{"formula": "NiZnSb", "sg": "F-43m", "case": "+1.5% uniaxial strain along [111]", "xc": "PBEsol", "electronic DOS in a window of about ±0.2 eV centered on the Fermi energy [states/eV per atom]": 0.373, "⟨vF⟩ [10⁵ m/s]": 8.387, "elastic strain energy [meV/atom]": 1.252, "uniaxial stress σ (positive in tension) [GPa]": 1.620}
{"formula": "MnNiP2O8", "sg": "P21/m", "xc": "r2SCAN", "magnetic moment [μB/atom]": 0.42}
{"formula": "Zr₃AlC₂ MAX phase", "sg": "P6₃/mmc", "xc": "r2SCAN", "ρ_calc [g/cm^3]": 5.616, "mean nearest-neighbour distance [Å]": 2.417, "lattice parameter along the a axis [Å]": 3.336, "c-axis lattice parameter [Å]": 19.92, "mean first-shell distance at the Zr site [Å]": 2.326, "experiment": "density 5.77 g/cm³ (theoretical density from lattice parameters), a = 3.333, c = 19.951 Å"}
{"formula": "ordered In₀.₂₅Al₀.₇₅P", "sg": "Pm", "xc": "MACE-MPA-0 (machine-learned potential)", "volume per atom [Å³ per atom]": 22.2}